Rb2Np3IrO12 (space group R-3m) was studied in DFT-HSE06, where its calculated minimum direct band gap equals 1.12 eV.